[r2SCAN+rVV10 with HSE06 band edges] tetragonal Ta₂Ni (110)/monoclinic CaGa₄O₇ (20-1) contact (remark: this method failed a lab check: a barrier's change between two metals on one substrate): Schottky barrier Φn = 0.49 eV, Schottky barrier Φp = 4.00 eV